Calculated properties

r2SCAN gives the carbon-vacancy pair (C$_{i}$–V$_{Al}$) in monoclinic Al$_8$Mo$_3$ in C2/m (vacant Al 4i site, closest neighbor Mo (2.55 Å), cell angle β = 101°) a point-defect relaxation volume from a 220-site supercell calculation of 1.7 Å3, a minimum interatomic distance between the defect atom and Mo of 1.93 Å and a distance from the C defect atom to the center of the vacant site of 1.76 Å.
r2SCAN+rVV10 gives the ligand transfer F* + Zn(CH3)2 → CH3* + ZnF(CH3), which hands CH3 to a top Sc atom (originally bonded to 5 F) on 5-fold site on the ScF$_3$(100) surface (cell area 1.62 nm²) (remark: not checked against measurements; the product has a lower form) an E$_{rxn}$, isolated reactants to isolated products of 2.12 eV.
r2SCAN predicts that a near-interface Ge dangling bond (three O neighbours) with an extra H, GeO$_2$ on Ge(111) (5.9 Å into the a-GeO$_2$ from interface 2) (remark: one site in one model; a lower structure may be missing; not checked against measurements) has an E$_B$ for H relative to H_i 4.7 Å into a-GeO$_2$ (E$_F$ at Ge CBM, E$_B$ > 0 bound) of 1.44 eV.
r2SCAN+rVV10 predicts that a single Mn adatom at a close-packed step of Pt(100) has an energy at the lower step edge relative to the terrace of -0.280 eV.
r2SCAN on r2SCAN+rVV10 geometries predicts that a surface Si atom (bonded to 3 N, and to Xe of the adsorbate; 0.4 Å below the adsorbate-free surface's top heavy atom) beside reacted XeF2 (split into Xe (on Si) and 2 × F (on Si)) on bare β-Si3N4(0001) (coverage 0.67 per nm²) (remark: the surface is metastable, as it has a lower form; other products may be lower; less sure, as electrons probably drifted into a level that the hole pulls down) has a Si Bader charge (core-hole state, incl. hole charge) of 2.64 e.
binary-encounter-Bethe (BEB) theory on Hartree-Fock orbitals with an ωB97M-V threshold gives gaseous MnCp(CO)2(CNMe) (name: dicarbonyl(cyclopentadienyl)(methyl isocyanide)manganese) (remark: not checked against measurements; its ionization threshold is unsure) a total ionisation cross section σ$_{ion}$ for 50 eV electrons of 22.7 Å², a total ionisation cross section σ$_{ion}$ for 70 eV electrons of 24.9 Å², a total ionisation cross section σ$_{ion}$ for 100 eV electrons of 25.1 Å², a total ionisation cross section σ$_{ion}$ for 200 eV electrons of 21.0 Å², a total ionisation cross section σ$_{ion}$ for 500 eV electrons of 12.9 Å² and a total ionisation cross section σ$_{ion}$ for 1000 eV electrons of 7.99 Å².
HSE06 predicts that Se on O's site in rhombohedral YOF in R-3m has a nearest-neighbour Se–Y distance, charge state -3 of 2.60 Å, a Se off-site displacement, q = -3 of 0.51 Å, a nearest-neighbour Se–Y distance, charge state -4 of 2.61 Å and a Se off-site displacement, q = -4 of 0.49 Å.
optB86b-vdW on r2SCAN geometries gives an osmium-for-tungsten substitution in cubic WN in Pm-3m (chemical potentials bounded by the elemental phases or spontaneous vacancy formation, competing compounds not considered) (remark: not checked against measurements) a solution energy of Os under W-rich conditions, relative to bulk Os of 1.74 eV and a solution energy of Os under N-rich conditions, relative to bulk Os of 0.66 eV.
HISS gives Ge on Si's site next to interstitial C in diamond cubic Si in Fd-3m (net spin 1 μB at charge +1 and 0 μB at charge 0) (remark: such values missed their lab check) an emission linewidth at 0 K for electron capture by the +1 charge state of 0.17 eV and a PL FWHM (0 K, hole capture, initial charge 0) of 0.16 eV.
HSE06 gives Co on Ga's site in GaAl3P4 in P-43m (an ordered alloy) (remark: this method missed its lab check on levels) a ZPL position for electron capture by a center of charge 0 of 1.98 eV, an E$_{rel}$ (e⁻ capture at q = 0) of 0.19 eV, an average phonon energy for electron capture in charge state 0 of 40 meV, a lower limit of the Huang-Rhys parameter for electron capture at q = 0 of 4.8, a configuration-coordinate crossing-point barrier for electron capture by the 0 charge state of 4.15 eV and a luminescence band maximum for radiative capture of an electron by the defect with charge 0 of 1.79 eV.
rev-vdW-DF2 predicts that Al(CH3O)I2 adsorbed on Al-terminated D023-ZrAl3(110) has a minimum Al-Al bond length between adsorbate and surface of 2.80 Å, a shortest Al-Zr distance (adsorbate Al, surface Zr) of 2.82 Å, a shortest O-Al distance (adsorbate O, surface Al) of 1.88 Å, a shortest I-Al distance (adsorbate I, surface Al) of 2.85 Å, a C–H bond length in the adsorbate of 1.10 Å and an Al–O bond length in the adsorbate of 1.85 Å.
PBEsol gives an individual tungsten adatom on a two-monolayer pseudomorphic copper film on Rh(111) (remark: the same calculation in r2SCAN+rVV10 missed its lab check on metal adatoms; a lower site may have been missed; the adatom is metastable, as it's lower once it enters or rearranges the surface; it's partly embedded in the top layer; functionals disagree on its spin; the added element's arrangement is assumed) an adsorption energy relative to the free atom (negative = bound) of -4.185 eV.
rev-vdW-DF2 gives solid Cr(C16H22Si2) (C16H22Si2 has SMILES C[Si](C)(c1ccccc1)[Si](C)(C)c1ccccc1) (molecular crystal, space group Pnma, Z = 4) (remark: this method missed its lab check on differences between like compounds; melting and decomposition are ignored; this method overstates metal-organics' vapor pressures, on average over tenfold; a very soft mode may overstate the entropy and pressure; this functional's sublimation energies depend on the pseudopotentials) a log10 of the vapor pressure in Pa at 25 °C of -3.7, a log10 of the vapor pressure in Pa at 100 °C of 0.4, a log10 of the vapor pressure in Pa at 150 °C of 2.3, a log10 of the vapor pressure in Pa at 200 °C of 3.8 and a subl. temp. (VP = 1 mmHg) of 417 K.
PBEsol at r2SCAN's lattice predicts that the hydrogen-hydrogen pair (H$_{i}$–H$_{i}$) in cubic CaF$_2$ in Fm-3m (0 charge state, D$_{3d}$ symmetry) has a H-H bond distance at the defect site of 0.753 Å.
optB88-vdW//rev-vdW-DF2 predicts that Mo(C$_6$H$_6$)$_2$* on CO-precovered Mo(321), 6.6 CO nm⁻² (A = 1.67 nm²) (remark: the same calculation in rev-vdW-DF2 missed its lab check on clean surfaces; a bond is so stretched that an adsorbate may be little more than its pieces) has a chemisorption or physisorption energy (negative if bound) of -3.37 eV.
r2SCAN predicts that In on Ti's site in TiB2 in P6/mmm (rich limits set by the pure elements or spontaneous vacancies, ignoring other compounds) (remark: not checked against measurements; may not be converged with the cell's size) has a solution energy of In under Ti-rich conditions, relative to bulk In of 6.91 eV and a solution energy of In under B-rich conditions, relative to bulk In of 3.55 eV.
PBEsol + Kubo-Greenwood gives randomly placed F atoms on C sites in TaC in Fm-3m (12.0 per 100 lattice sites, or 24% of the C sites, atoms at rest, averaged over directions) (remark: the lattice partly rebuilt itself on relaxing) a ρ$_0$ of 150 μΩ·cm and a residual resistivity per unit defect concentration of 12 μΩ cm per % of sites.
optB88-vdW//rev-vdW-DF2 predicts that the decomposition of SiH$_2$I$_2$* to SiHI$_2$* + H* over silicon-terminated NbSi$_2$(10-12) with preadsorbed chlorine (9.1 atoms/nm²) (A = 1.53 nm²) (remark: the same calculation in rev-vdW-DF2 missed its lab check on clean surfaces' barriers; the surface itself rearranges; the layer rearranges into a lower form than its reference; it may split as it lands; the layer has a lower arrangement that the search missed; counts from the reactant's rearranged layer; the top may be too high, as its layer is in a higher form than the reactant's; the search may have missed a lower arrangement of the layer; may include a further rebuilding of the surface) has a forward activation barrier from the adsorbed reactant of 1.85 eV.
r2SCAN+rVV10 predicts that the reaction NMe2* + H* → HNMe2 (ligand's removal by adsorbed hydrogen; following HNMe2 → NMe2* + H*) on pristine W(110) surface (surface supercell of 1.13 nm²) has a transition-state interatomic distance of the H–N bond made in the reaction of 1.44 Å, a length of the shortest of 3 scissile H–W bonds in the TS geometry of 1.98 Å, a TS bond length r(H–W), longest of 3 bonds broken in the reaction of 2.61 Å, a R(N-W) in the transition-state geometry, shorter of the two bonds broken of 2.11 Å, a TS bond length of the longer of the two N–W bonds that are cleaved of 3.64 Å and a lower bound on the size of the imaginary frequency along the reaction coordinate at the TS of 1342 cm^-1.
rev-vdW-DF2 gives solid Ga2(C4H7O3)2(Me)4 (C4H7O3 has SMILES COC(=O)C(C)[O-]) (crystallizing as discrete molecules in P21, with Z = 2 for the primitive cell) a mean Ga–O bond distance of 2.019 Å, a mean Ga–C bond distance of 1.974 Å, an intermolecular d$_{min}$(H···H) of 2.16 Å, an intermolecular d$_{min}$(C···H) of 2.77 Å, an intermolecular d$_{min}$(C···C) of 3.40 Å and an intermolecular d$_{min}$(Ga···C) of 3.95 Å.
HSE06 on r2SCAN+rVV10 geometries gives an α-PbO$_2$-type (TiO$_2$)_16 cell with Y occupying 2 and Mo occupying 1 of the Ti positions (lowest-energy configuration found, zero stress, space group P1) (remark: not checked against measurements; the α-PbO2-type cell is partly reconstructed; the α-PbO2-type cell's phonons weren't tested) a computed VBM–CBM gap of 3.7 eV.
r2SCAN+rVV10 on rev-vdW-DF2 geometries predicts that an ordered monolayer of the thiol C11H24OS (R-SH → RS* + ½ H2, R = 11-hydroxyundecyl) on clean tantalum (110) surface (remark: this kind of calculation missed its lab check) has an optimal packing density among 3.72, 4.35 and 5.21 (lowest energy per molecule) of 3.72 molecules/nm².
LAK with a full core hole on r2SCAN geometries gives an O atom (neighbours Ga at 1.85 Å (which has 4 O), Ga at 1.89 Å (4 O), Ga at 1.89 Å (4 O)) in amorphous InGaO_x (In/Ga = 1/5) (melt-quench model no. 4, without defects, 1 eV smearing, energy calibration from the experimental ZnO peak position) (remark: such values missed their lab check; a learned potential made the glass) an O K-edge XANES onset energy at σ = 0.25 Mb of 532.97 eV, a centroid energy of the O K-edge absorption spectrum between 528 and 548 eV of 538.84 eV, a photon energy of the 1st of 3 absorption maxima at the oxygen K edge of 534.6 eV, an energy of the 2nd of 3 peaks in the O K-edge XANES of 540.2 eV and an energy of the 3rd of 3 peaks in the O K-edge XAS spectrum of 545.9 eV.
HSE06 predicts that Ba on In's site in InAl3As4 in P-43m (an ordered alloy) (remark: not checked against measurements) has a ZPL position for electron capture by a center of charge 0 of 1.29 eV, an E$_{rel}$ (e⁻ capture at q = 0) of 0.25 eV, an average phonon energy for electron capture in charge state 0 of 23 meV, a configuration-coordinate crossing-point barrier for electron capture by the 0 charge state of 1.08 eV, a luminescence band maximum for radiative capture of an electron by the defect with charge 0 of 1.04 eV and an emission linewidth at room temperature for electron capture by the 0 charge state of 0.28 eV.
HSE06 (partly with r2SCAN force constants) + T-matrix and Boltzmann transport gives a fluorine-for-carbon substitution in 3C-SiC in F-43m (q = +2, 1 unpaired spin, without phonon-carrier scattering) (remark: the same calculation in r2SCAN missed its lab check on dopants that give free carriers; the defect's scattering is probably a little low; leaves out scattering by the defect's spin or reorientation; may not be converged in the phonon mesh; from a small supercell, whose images affect the defect strongly; rough, as an atom is too loosely held to be harmonic) a concentration of defects at which the phonon thermal conductivity at room temperature falls by 10% of 3e+18 cm^-3 and a concentration of defects at which the phonon thermal conductivity at room temperature falls by 50% of 4.2e+19 cm^-3.
PBEsol (partly with r2SCAN force constants) + T-matrix and Boltzmann transport gives an interstitial magnesium atom in GaSb-I (1×10²⁰ cm⁻³ of defects in the +2 charge state, neglecting phonon-carrier scattering) (remark: the same calculation in r2SCAN missed its lab check on dopants that give free carriers; the defect's scattering is probably a little low; the host's gap nearly or wholly closes in this functional) a κ$_{ph}$ at T = 200 K of 35.2 W m⁻¹ K⁻¹, a κ$_{ph}$ at T = 400 K of 17.1 W m⁻¹ K⁻¹ and a κ$_{ph}$ at T = 600 K of 10.6 W m⁻¹ K⁻¹.
RPBE//rev-vdW-DF2 predicts that Al(CH$_3$)$_2$Cl adsorbed on the Al/Ni-terminated (110) surface of NiAl precovered with 3.0 Me-amd per nm² (1.64 nm² cell, Me-amd: N,N'-dimethylacetamidinate) (remark: the same calculation in rev-vdW-DF2 missed its lab check on clean surfaces) has a chemisorption or physisorption energy (negative if bound) of 0.31 eV.
r2SCAN on r2SCAN+rVV10 geometries predicts that the reaction Si-O + H2 → Si-H + H-O of one molecule with one Si-O bond in densified amorphous SiO$_2$ network (single 1.65 Å bond picked for low TS energy, attacked Si 4-fold coordinated by O, leaving O 2-fold coordinated by Si, bond angle at that O 124°) (remark: not checked against measurements; the glass is a bond-switching model) has an E(pre-reaction complex) − E(empty glass) − E(free molecule) of 0.45 eV.
rev-vdW-DF2 gives an ordered monolayer of the phosphonic acid C6H7O3P (R-PO(OH)2 → RPO3* + H2, R = phenyl) on clean silver (111) surface (Γ = 3.97 molecules nm⁻², 2/cell) (remark: this kind of calculation missed its lab check) a SAM thickness (uncoated surface's top atom to molecules' top atom, H atoms excluded) of 6.9 Å.
HSE06 predicts that an interstitial platinum atom in bixbyite In$_2$O$_3$ in Ia-3 (remark: a lower state may be missing; spin-orbit coupling matters here, and is left out; less sure for a partly filled d or f shell; the host's gap may be too narrow; this method missed its lab check) has a (4+/2+) level relative to the valence band maximum of 1.27 eV and a (4+/2+) level's depth below the conduction band minimum of 1.34 eV.
DD-r2SCAN gives a rhodium-for-hafnium substitution in HfZrO$_4$ in Pc (total magnetic moment 2 μB for q = +1 and 1 μB for q = 0) (remark: the host also self-traps holes; from an extrapolated curve; such barriers missed their lab check, and real ones can be far lower) a height of the crossing point above the initial-state minimum in the configuration coordinate diagram, hole capture at q = 0 of 0.08 eV.
r2SCAN on HSE06 geometries gives an interstitial cobalt atom in alpha-Al$_2$O$_3$ in R-3c (charge 0, spin 1/2, about C1 symmetry, nucleus: Al with 5 O at 1.83 to 1.99 Å, 2.38 Å from the atom with the most spin) (remark: this charge is never the stable one; the isotropic part lacks core polarization) a ²⁷Al isotropic hyperfine coupling constant of -42.1 MHz and a ²⁷Al anisotropic hyperfine constant b (A∥ = a + 2b) of -0.90 MHz.